Simulation summary

Compound & Symmetry & Functional & Result \\
\hline
RhPt$_2$O$_6$ & C2/m & DFT-HSE06 & theoretical energy band gap 1.1 eV \\
Zn$_5$Cu$_2$Ru & I4/mmm & DFT-r2SCAN & shear elastic modulus 56.0 GPa; Young's modulus 149 GPa; Poisson's coefficient ν 0.33; D$_{calc}$ 8.91 g cm⁻³; hydrostatic bulk modulus 146 GPa; A^U 2.6 \\
FeFr$_2$Te$_2$ & Ibam & r²SCAN+rVV10 & net magnetization 0.0 μ_B/atom \\
FeNbTa & I4mm & DFT-r2SCAN & ε$_2$ at 3 eV excluding the intraband (Drude) term 21; ε$_2$ at 5 eV excluding the intraband (Drude) term 15 \\